LAK ΔSCF on r2SCAN geometries run on amorphous InGaZnO4 (cooled at 3 K/ps), Ga atom (neighbours O at 1.82, 1.83, 1.88 and 1.96 Å; nearest metal Zn at 2.91 Å; 2.09 Å from the defect) at an O vacancy (charge +2; the missing O was bonded to 2 In and 1 Ga; nearest metals In at 2.0 Å, Ga at 2.1 Å, Ga at 2.5 Å, In at 2.7 Å and Ga at 3.3 Å) (remark: not checked against measurements; a learned potential made the glass; without the cell's charged background, about 0.2 eV higher per unit of positive charge) finished: Ga 2p core-level shift (CLS) from the mean Ga binding energy in the pristine film = 0.13 eV
LAK ΔSCF on r2SCAN geometries run on non-crystalline In-Ga oxide of metal composition In:Ga = 1:1, Ga atom (neighbours O at 1.82, 1.83 and 1.86 Å; H at 1.60 Å; nearest metal Ga at 3.13 Å; 1.6 Å from the defect) at an O vacancy with one H 2.1 Å away (charge -1; as H on metal; the missing O was bonded to 3 Ga; the metals nearest to the vacant site are Ga at 1.7 Å, In at 1.7 Å, Ga at 2.7 Å, Ga at 3.3 Å and Ga at 3.4 Å) (remark: not checked against measurements; a learned potential made the glass; metals trap two of the electrons, and in HSE06 such forms are almost never as stable as charge +1; includes a lasting rearrangement of the glass; without the cell's charged background, about 0.2 eV higher per unit of positive charge) finished: Ga 2p core-level shift (CLS) from the mean Ga binding energy in the pristine film = -0.33 eV
r2SCAN ΔSCF run on amorphous form of Ga₂O₃, Ga atom (with a share of the trapped electrons; neighbours O at 1.88, 1.97, 2.08 and 2.08 Å; nearest metal Ga at 2.54 Å; 1.65 Å from the defect) at an O vacancy (charge 0; the missing O was bonded to 3 Ga; nearest metals Ga at 1.4 Å, Ga at 1.7 Å, Ga at 2.3 Å, Ga at 3.0 Å and Ga at 3.6 Å) (remark: not checked against measurements; a learned potential made the glass) finished: Ga 2p core-level shift (CLS) from the mean Ga binding energy in the pristine film = -0.52 eV
r2SCAN ΔSCF run on amorphous multicomponent oxide with In, Ga and Zn cations in a mole ratio of 1:4:1, Ga atom (with a share of the trapped electrons; neighbours O at 1.83, 1.88 and 1.94 Å; nearest metal Zn at 2.40 Å; 1.74 Å from the defect) at an O vacancy (charge 0; the missing O was bonded to 1 Ga and 2 Zn; nearest metals Zn at 1.5 Å, Ga at 1.7 Å, Zn at 1.9 Å, Ga at 3.2 Å and In at 3.6 Å) (remark: not checked against measurements; a learned potential made the glass; includes a lasting rearrangement of the glass) finished: Ga 2p core-level shift (CLS) from the mean Ga binding energy in the pristine film = -0.51 eV
HSE06 ΔSCF on r2SCAN geometries run on non-crystalline Ga-Zn oxide of metal composition Ga:Zn = 1:1, Ga atom (with a share of the trapped electrons; neighbours O at 1.85, 1.87 and 1.89 Å; nearest metal Ga at 2.46 Å; 1.64 Å from the defect) at an O vacancy with one H 2.2 Å away (charge -1; as H on metal; the missing O was bonded to 2 Ga and 2 Zn; the metals nearest to the vacant site are Ga at 1.4 Å, Ga at 1.6 Å, Zn at 2.1 Å, Zn at 2.6 Å and Zn at 2.7 Å) (remark: not checked against measurements; a learned potential made the glass; metals trap two of the electrons; without the cell's charged background, about 0.2 eV higher per unit of positive charge) finished: Ga 2p core-level shift (CLS) from the mean Ga binding energy in the pristine film = -0.75 eV
r2SCAN ΔSCF run on non-crystalline Ga-Zn oxide of metal composition Ga:Zn = 1:2, Ga atom (with a share of the trapped electrons; neighbours O at 1.88, 1.94, 1.96 and 2.11 Å; nearest metal Ga at 2.56 Å; 1.87 Å from the defect) at an O vacancy holding one H (charge -1; as H on metal; the missing O was bonded to 3 Ga; nearest metals Ga at 1.5 Å, Ga at 1.9 Å, Ga at 2.0 Å, Zn at 2.5 Å and Zn at 3.4 Å) (remark: not checked against measurements; a learned potential made the glass; it may ionize in a larger cell; metals trap two of the electrons, and in HSE06 such forms are almost never as stable as charge +1; without the cell's charged background, about 0.2 eV higher per unit of positive charge) finished: Ga 2p core-level shift (CLS) from the mean Ga binding energy in the pristine film = -0.88 eV
PBEsol ΔSCF on HSE06 geometries run on Al2O3 on GaN(0001), Ga atom (bonded to 1 O at 1.89 Å and 3 N at 1.94 to 1.96 Å; 2.6 Å from the defect's centre; 0.9 Å into the GaN from the interface at the Ga face (0001) of GaN) at interstitial H (charge -1; 2.7 Å into the GaN from the interface at the Ga face (0001) of GaN) in a stack (remark: atoms' shifts narrowly missed their lab check; one small model of the interface; the glass has partly ordered) finished: Ga 2p BE shift vs. the same atom without the defect = -0.36 eV, Ga 2p binding-energy shift excluding final-state screening, vs. the same atom with no defect = -0.35 eV, final-state contribution to the Ga 2p core-level shift relative to the same atom without the defect = -0.01 eV
r2SCAN ΔSCF run on non-crystalline Ga-Zn oxide of metal composition Ga:Zn = 2:1, Ga atom (with a share of the trapped electrons; neighbours O at 1.89, 1.94 and 1.99 Å; nearest metal Ga at 2.44 Å; 3.18 Å from the defect) at interstitial H (charge -1; as a hydroxyl; nearest metals Ga at 2.4 Å, Zn at 2.5 Å, Zn at 2.7 Å, Ga at 3.2 Å and Ga at 3.2 Å) (remark: not checked against measurements; a learned potential made the glass; metals trap two of the electrons; without the cell's charged background, about 0.2 eV higher per unit of positive charge) finished: Ga 2p core-level shift (CLS) from the mean Ga binding energy in the pristine film = -0.30 eV
r2SCAN ΔSCF run on non-crystalline In-Ga oxide of metal composition In:Ga = 1:5, Ga atom (neighbours O at 1.87, 1.93, 1.97 and 2.02 Å; H at 1.67 Å; nearest metal Ga at 2.82 Å; 1.67 Å from the defect) at an O vacancy with two H 3.9 and 4.1 Å away (charge 0; as two H on metals; the missing O was bonded to 3 Ga; the metals nearest to the vacant site are Ga at 2.1 Å, Ga at 2.1 Å, Ga at 2.8 Å, Ga at 2.9 Å and Ga at 2.9 Å) (remark: not checked against measurements; a learned potential made the glass; includes a lasting rearrangement of the glass) finished: Ga 2p core-level shift (CLS) from the mean Ga binding energy in the pristine film = -0.26 eV
r2SCAN ΔSCF run on amorphous multicomponent oxide with In, Ga and Zn cations in a mole ratio of 2:3:1, Ga atom (neighbours O at 1.82, 1.83 and 1.86 Å; H at 1.64 Å; nearest metal Ga at 3.01 Å; 1.64 Å from the defect) at an O vacancy holding two H (charge +2; as one H on metal and a hydroxyl; the missing O was bonded to 1 In and 2 Ga; nearest metals Ga at 1.9 Å, In at 1.9 Å, Ga at 3.1 Å, Ga at 3.2 Å and Ga at 3.6 Å) (remark: not checked against measurements; a learned potential made the glass; includes a lasting rearrangement of the glass; without the cell's charged background, about 0.2 eV higher per unit of positive charge) finished: Ga 2p core-level shift (CLS) from the mean Ga binding energy in the pristine film = 0.34 eV
HSE06 ΔSCF on r2SCAN geometries run on amorphous multicomponent oxide with In, Ga and Zn cations in a mole ratio of 1:3:6, Ga atom (neighbours O at 1.81, 1.83, 1.86 and 1.91 Å; nearest metal Zn at 2.88 Å), quenched sample no. 5, free of defects (remark: not checked against measurements; a learned potential made the glass) finished: Ga 2p core-level shift (CLS) from the mean Ga binding energy in the pristine film = 0.19 eV
HSE06 ΔSCF on r2SCAN geometries run on non-crystalline In-Ga oxide of metal composition In:Ga = 1:2, Ga atom (with a share of the trapped electrons; neighbours O at 1.82, 1.98 and 1.99 Å; nearest metal Ga at 2.42 Å; 1.44 Å from the defect) at an O vacancy (charge 0; the missing O was bonded to 3 Ga; nearest metals Ga at 1.4 Å, Ga at 1.6 Å, Ga at 2.3 Å, In at 3.2 Å and In at 3.7 Å) (remark: not checked against measurements; a learned potential made the glass; includes a lasting rearrangement of the glass) finished: Ga 2p core-level shift (CLS) from the mean Ga binding energy in the pristine film = -0.62 eV
r2SCAN ΔSCF on HSE06 geometries run on amorphous Al₂O₃ film on amorphous InGa₃Zn₂O₈, Ga atom (bonded to 4 O at 1.85 to 1.93 Å; 2.3 Å from the defect's centre; 1.1 Å into the amorphous InGa3Zn2O8 from the interface) at an O vacancy with added 2 H (charge +4; 0.4 Å into the amorphous Al2O3 from the interface) in a stack (remark: atoms' shifts narrowly missed their lab check; one small model of the interface; includes a wider rearrangement of the stack; an unsure alignment; the passivant doesn't stay bonded at the defect) finished: Ga 2p BE shift vs. the same atom without the defect = 0.66 eV
HSE06 ΔSCF on r2SCAN geometries run on non-crystalline In-Ga oxide of metal composition In:Ga = 2:1, Ga atom (neighbours O at 1.87, 1.88, 1.90, 2.02 and 2.03 Å; nearest metal In at 3.27 Å), quenched sample no. 5, free of defects (remark: not checked against measurements; a learned potential made the glass) finished: Ga 2p core-level shift (CLS) from the mean Ga binding energy in the pristine film = 0.11 eV
HSE06 ΔSCF on r2SCAN geometries run on amorphous multicomponent oxide with In, Ga and Zn cations in a mole ratio of 2:1:1, Ga atom (neighbours O at 1.79, 1.86, 1.87 and 1.92 Å; nearest metal In at 3.02 Å; 3.35 Å from the defect) at interstitial H (charge +1; as a hydroxyl; nearest metals Ga at 2.4 Å, Ga at 2.6 Å, Ga at 2.8 Å, In at 3.1 Å and Zn at 3.1 Å) (remark: not checked against measurements; a learned potential made the glass; without the cell's charged background, about 0.2 eV higher per unit of positive charge) finished: Ga 2p core-level shift (CLS) from the mean Ga binding energy in the pristine film = 0.10 eV
r2SCAN ΔSCF run on amorphous multicomponent oxide with In, Ga and Zn cations in a mole ratio of 3:2:1, Ga atom (with a share of the trapped electrons; neighbours O at 1.88, 1.91 and 1.98 Å; nearest metal In at 2.63 Å; 1.59 Å from the defect) at an O vacancy holding one H (charge -1; as H on metal; the missing O was bonded to 2 In, 1 Ga and 1 Zn; nearest metals Ga at 1.6 Å, In at 2.1 Å, In at 2.2 Å, Zn at 2.9 Å and Zn at 3.0 Å) (remark: not checked against measurements; a learned potential made the glass; it may ionize in a larger cell; metals trap two of the electrons, and in HSE06 such forms are almost never as stable as charge +1; without the cell's charged background, about 0.2 eV higher per unit of positive charge) finished: Ga 2p core-level shift (CLS) from the mean Ga binding energy in the pristine film = -0.72 eV
r2SCAN ΔSCF run on zinc-blende GaAs, antisite As on the Ga sublattice adjacent to a Te atom occupying an As lattice site (As_{Ga}–Te_{As}), charge +1, atom: Ga with 3 As at 2.43 to 2.44 Å and 1 Te at 2.64 Å, 2.6 Å from the defect (remark: such values missed their lab check, which had only other elements; one k-point can split like atoms by about 0.3 eV) finished: change in gallium 2p binding energy from its perfect-crystal value = 0.30 eV, Ga 2p initial-state CLS vs. defect-free bulk = 0.30 eV, final-state contribution to the Ga 2p core-level shift relative to the perfect crystal = 0.00 eV
HSE06 ΔSCF run on pseudomorphic Al0.25Ga0.75N on GaN(0001), Ga atom (bonded to 3 N at 1.93 Å; 2.0 Å from the defect's centre; 6.2 Å into the GaN from the interface at the Ga face (0001) of GaN) at an N vacancy (charge +1; 6.2 Å into the GaN from the interface at the N face (000-1) of GaN) in a stack (remark: atoms' shifts narrowly missed their lab check; one small model of the interface; the alloy is an ordered stand-in) finished: Ga 2p core-level shift relative to the mean binding energy inside defect-free GaN = 0.62 eV
HSE06 ΔSCF on r2SCAN geometries run on amorphous multicomponent oxide with In, Ga and Zn cations in a mole ratio of 4:1:1, Ga atom (neighbours O at 1.87, 1.90, 1.92 and 2.01 Å; H at 1.78 Å; nearest metal Ga at 3.13 Å; 1.78 Å from the defect) at an O vacancy with one H 4.2 Å away (charge -1; as H on metal; the missing O was bonded to 1 In and 2 Ga; the metals nearest to the vacant site are Zn at 1.7 Å, In at 1.8 Å, In at 2.3 Å, In at 2.4 Å and Ga at 3.5 Å) (remark: not checked against measurements; a learned potential made the glass; metals trap two of the electrons, and in HSE06 such forms are almost never as stable as charge +1; without the cell's charged background, about 0.2 eV higher per unit of positive charge) finished: Ga 2p core-level shift (CLS) from the mean Ga binding energy in the pristine film = -0.08 eV
HSE06 ΔSCF on r2SCAN geometries run on 4H-SiC (P6₃mc), As atom occupying a Si lattice site adjacent to a Ga atom occupying a Si lattice site (As_{Si}–Ga_{Si}), 4H polytype, charge 0, on the Si site with 4 C at 1.88 to 1.89 Å and the Si site with 4 C at 1.89 to 1.90 Å, atom: Ga with 4 C at 1.99 to 2.01 Å, part of the defect (remark: such values missed their lab check, which had only other elements) finished: Ga 2p core-level shift with respect to Ga_Si in the -1 charge state = 0.44 eV
HSE06 ΔSCF on r2SCAN geometries run on non-crystalline Ga-Zn oxide of metal composition Ga:Zn = 5:1, Ga atom (neighbours O at 1.90, 1.92, 1.94 and 2.05 Å; H at 1.60 Å; nearest metal Ga at 2.80 Å; 1.6 Å from the defect) at two interstitial H from a split H2 (charge 0; as one H on metal and a hydroxyl; the metals nearest to either H are Ga at 1.6 Å, Ga at 2.4 Å, Ga at 2.5 Å, Zn at 2.8 Å and Ga at 3.0 Å) (remark: not checked against measurements; a learned potential made the glass) finished: Ga 2p core-level shift (CLS) from the mean Ga binding energy in the pristine film = -0.53 eV
r2SCAN ΔSCF run on amorphous multicomponent oxide with In, Ga and Zn cations in a mole ratio of 1:2:1, Ga atom (neighbours O at 1.80, 1.88, 1.89 and 1.92 Å; nearest metal Ga at 3.04 Å), quenched sample no. 5, free of defects (remark: not checked against measurements; a learned potential made the glass) finished: Ga 2p core-level shift (CLS) from the mean Ga binding energy in the pristine film = 0.53 eV
PBEsol ΔSCF on HSE06 geometries run on SiO₂-covered GaN(11̄00), Ga atom (bonded to 3 N at 1.98 to 2.03 Å and 1 Ga at 2.62 Å; 1.8 Å from the defect's centre; 3.8 Å into the GaN from the interface) at an N vacancy (charge -1; 4.4 Å into the GaN from the interface) in a stack (remark: atoms' shifts narrowly missed their lab check; one small model of the interface) finished: Ga 2p core-level shift relative to the mean binding energy inside defect-free GaN = -0.90 eV, Ga 2p binding energy shift due to initial-state effects, relative to the line averaged over the GaN interior before the defect is introduced = -0.44 eV, final-state contribution to the Ga 2p binding-energy shift relative to the mean line inside defect-free GaN = -0.46 eV
r2SCAN ΔSCF run on amorphous multicomponent oxide with In, Ga and Zn cations in a mole ratio of 10:1:1, Ga atom (with a share of the trapped electrons; neighbours O at 1.91, 1.92 and 1.96 Å; nearest metal In at 2.80 Å; 1.59 Å from the defect) at an O vacancy with one H 3.3 Å away (charge -1; as H on metal; the missing O was bonded to 2 Ga and 1 Zn; the metals nearest to the vacant site are Ga at 1.6 Å, In at 2.0 Å, Ga at 2.2 Å, Zn at 3.3 Å and In at 3.7 Å) (remark: not checked against measurements; a learned potential made the glass; it may ionize in a larger cell; metals trap two of the electrons, and in HSE06 such forms are almost never as stable as charge +1; includes a lasting rearrangement of the glass; without the cell's charged background, about 0.2 eV higher per unit of positive charge) finished: Ga 2p core-level shift (CLS) from the mean Ga binding energy in the pristine film = -0.67 eV